Rh2Co3Ni [P3m1], (11-20) surface, 6.4 Å film by vdW-DF-cx => DOS within ~0.2 eV of E<sub>F</sub> 1.509 states/eV per atom, spin polarization around the Fermi energy -34.98 %, largest atomic spin magnetic moment 1.892 μB
Pd6SiSb2 [P-62m], (10-10) surface, 18.1 Å film by PBEsol => DOS within ~0.2 eV of E<sub>F</sub> 0.294 states/eV per atom
Hf3RhPd2Al3 [P-62m], (10-10) surface, 6.2 Å film by HSEsol => DOS within ~0.2 eV of E<sub>F</sub> 0.688 states/eV per atom
Nb<sub>2</sub>V<sub>2</sub>CN<sub>3</sub>(11-20) surface [P3m1], 7.2 Å thick layer by r²SCAN+D3(BJ) (remark: doubtful) => DOS within ~0.2 eV of E<sub>F</sub> 0.276 states/eV per atom, spin polarization around the Fermi energy 49.29 %, largest atomic spin magnetic moment 1.366 μB
Ta<sub>8</sub>Nb<sub>3</sub>(110) surface [C2/m], 8.9 Å thick layer by PBEsol => DOS within ~0.2 eV of E<sub>F</sub> 1.172 states/eV per atom
Hf<sub>2</sub>Zn<sub>2</sub>Ga(100) surface [Cmmm], 10.5 Å thick layer by optB88-vdW => DOS within ~0.2 eV of E<sub>F</sub> 0.801 states/eV per atom
TiCrC [R3m], (11-20) surface, 10.3 Å film by LDA => DOS within ~0.2 eV of E<sub>F</sub> 0.896 states/eV per atom
TiIn(100) surface [Pmma], 9.7 Å thick layer by PBEsol => DOS within ~0.2 eV of E<sub>F</sub> 1.514 states/eV per atom
TaW<sub>2</sub>(001) surface [C2/m], 12.1 Å thick layer by vdW-DF-cx => DOS within ~0.2 eV of E<sub>F</sub> 0.666 states/eV per atom
CoPdNi<sub>2</sub> [P-6m2] by PBEsol => DOS within ~0.2 eV of E<sub>F</sub> 1.253 states/eV per atom, average Fermi velocity 2.746 10⁵ m/s, spin polarization around the Fermi energy -71.03 %, Hill shear modulus 81.85 GPa, isotropic Young's modulus in the Voigt–Reuss–Hill (VRH) scheme 218.4 GPa, stiffness matrix element C11 354.5 GPa
La<sub>3</sub>Te<sub>2</sub>S(11-20) surface [P-3m1], 8.6 Å thick layer by LDA => DOS within ~0.2 eV of E<sub>F</sub> 0.653 states/eV per atom
VMo [Fd-3m], (001) surface, 10.6 Å film by PBEsol => DOS within ~0.2 eV of E<sub>F</sub> 0.998 states/eV per atom, spin polarization around the Fermi energy 19.03 %, largest atomic spin magnetic moment 1.535 μB
CaCu4Zn4 [I4/m], (101) surface, 11.4 Å film by LDA => DOS within ~0.2 eV of E<sub>F</sub> 0.442 states/eV per atom
Sc<sub>2</sub>CrC<sub>2</sub> [C2/m] by HSE06 => DOS within ~0.2 eV of E<sub>F</sub> 0.447 states/eV per atom
Pd6Au5In [Immm], (001) surface, 12.5 Å film by r²SCAN+SOC => DOS within ~0.2 eV of E<sub>F</sub> 0.392 states/eV per atom
Ti<sub>2</sub>RhC [R-3m] by HSE06 => DOS within ~0.2 eV of E<sub>F</sub> 0.469 states/eV per atom, average Fermi velocity 4.399 10⁵ m/s